Computed values

We ran r2SCAN on Ce$_3$LaN$_6$Pr$_2$ (space group C2/m) and found that its shortest Ce–N bond length is 2.50 Å, its shortest Pr–N bond length is 2.62 Å and its shortest La–N bond length is 2.64 Å.
We ran r2SCAN+rVV10 on Sm$_2$(C$_4$O$_4$)$_3$·4H$_2$O (space group P2$_1$/c) and found that its shortest H–O bond length is 0.98 Å, its shortest C–O bond length is 1.24 Å and its shortest Sm–O bond length is 2.35 Å.
We ran r2SCAN on Au$_6$Ge$_2$In (space group C2/m) and found that its shortest Au–Ge bond length is 2.57 Å, its minimum Au–Au interatomic distance is 2.76 Å and its shortest Au–In bond length is 2.76 Å.
When MgHf2Pd3 (space group P4/mmm) is calculated with r2SCAN, the shortest Hf–Pd bond length is 2.79 Å and the shortest Mg–Pd bond length is 2.85 Å.